r2SCAN gives the (101) surface of CaV2O6 (I4mm) a surface energy γ of 0.39 J m-2.
r2SCAN gives a Sr3Ca2YAlSn5O18(0001) slab (P3) a surface energy γ of 0.81 J m-2.
r2SCAN gives the (101) surface of Ag2Hg (Immm) a surface energy γ of 0.61 J m-2.
r2SCAN gives a TiW3(110) slab (Immm) a surface energy γ of 3.42 J m-2.
r²SCAN+rVV10 predicts that a NaCa2Y2AsS4(101) slab (C2/m) has a surface energy γ of 0.70 J m-2.
r2SCAN gives a Ca2H2Te(001) slab (I4/mmm) (remark: may be polar) a surface energy γ of 1.62 J m-2.
r2SCAN gives the (100) surface of PtTiO4 (I41md) a surface energy γ of 1.22 J m-2.
r²SCAN+rVV10 predicts that a TlBi2SbTe2I6(021) slab (C2) has a surface energy γ of 0.26 J m-2.
r2SCAN gives a MgBeGeSiN4(110) slab (Pc) (remark: may be polar) a surface energy γ of 2.10 J m-2.
r2SCAN predicts that a MgAu2O3(11-20) slab (P6322) has a surface energy γ of 0.79 J m-2.
r²SCAN+rVV10 predicts that a Tl2PtAs4Se8(001) slab (P-1) has a surface energy γ of 0.20 J m-2.
r2SCAN gives a Zn2SiO4(110) slab (I-42d) a surface energy γ of 1.11 J m-2.